DFT results

- adsorbate-free Pt(111), C atom (bonded to H, N and C, and to Pt of the surface; one of 2 alike) of intact adsorbed pyridine, adsorption density 0.94 nm⁻²: RPBE ΔSCF on r2SCAN+rVV10 geometries (remark: not checked against measurements) core-level C 1s binding-energy shift (relative to C bonded to H, N and C in gaseous pyridine, after adding the adsorbate-free surface's work function) -0.77 eV
- reaction SiI* → I* + Si* on Si/Ti-terminated C54-TiSi2(131) (axes a < b < c): RPBE//rev-vdW-DF2 (remark: not checked against measurements) ΔE_rxn (species adsorbed separately) -0.53 eV
- amorphous In-Ga-Zn-O (In:Ga:Zn = 1:2:1), O atom (bonded to 2 Ga and 1 Zn; 3.45 Å from the defect) at an O vacancy holding two H (charge 0; as two H on metals; the missing O was bonded to 2 Ga and 1 Zn; nearest metals Ga at 1.7 Å, Zn at 2.6 Å, Ga at 2.6 Å, Ga at 3.1 Å and Ga at 3.1 Å): HSE06 on r2SCAN geometries (remark: such values missed their lab check; a learned potential made the glass; includes a lasting rearrangement of the glass) C_Q (e²qQ/h) of ¹⁷O 5.85 MHz
- m-HfO2, Ta on the Hf site complexed with Lu on the Hf site, charge -1, spin 1/2, about C1 symmetry, nucleus: Hf with 7 O at 2.04 to 2.24 Å, 3.41 Å from the atom with the most spin: HSE06 hybrid DFT (remark: hardly checked against measurements for such a metal; the isotropic part lacks core polarization) ¹⁷⁷Hf isotropic hyperfine parameter a_iso 20.9 MHz, ¹⁷⁷Hf dipolar HFC A_dip (A∥ = A_iso + 2A_dip) -0.38 MHz
- HfSiO4 (I41/amd), P on Si's site next to Si on Hf's site, charge 0, spin 1/2, about C1 symmetry, nucleus: Si with 3 O at 1.75 to 1.78 Å, part of the defect and with the most spin: r2SCAN on HSE06 geometries site spin magnetisation (Voronoi-cell integration) 0.614 electrons
- a bilayer of α-In2Se3-type In2S3 (fourfold side up) on α-In2Se3-type In2S3 (fourfold side down) in AbBcA AcBbA stacking, under a vertical pressure of 4 GPa, sites lettered from the bottom, anions in capitals: r2SCAN+rVV10 (remark: not checked against measurements; a layer's own planes slip at some shifts, so it may keep its form only by symmetry) energy (enthalpy) relative to AbBcA BaCcB stacking 334.66 meV per unit cell, vertical separation between the closest atomic planes of neighboring layers 3.286 Å
- Q³ α-cristobalite SiO2(101) surface (4.9 SiOH nm⁻²), band of the Si-O stretch of OH bonded to Hf and Si (one mode per cell) at the reacting site after the step O-HfCl3* + O → O-HfOCl2* + Cl (earlier: HfCl4 binds at O-H and loses Cl as HCl), in-plane cell area of 1.6 nm²: DFT (PBEsol) (remark: not checked against measurements; the product may have lower forms) integrated IR absorption intensity per cell, polarised along the surface normal 38 km/mol
- all-amorphous SiO2-on-InGaZnO4 stack, Ga atom (bonded to 4 O at 1.78 to 1.93 Å; 4.3 Å from the defect's centre; 1.1 Å into the amorphous InGaZnO4 from the interface) at C on O's site with added H (charge +5; 5.2 Å into the amorphous InGaZnO4 from the interface) in a stack: r2SCAN ΔSCF on HSE06 geometries (remark: atoms' shifts narrowly missed their lab check; one small model of the interface; includes a wider rearrangement of the stack; an unsure alignment; atoms move off their sites) ΔEB(Ga 2p) referenced to the average line position inside the a-InGaZnO4 layer without the defect 0.81 eV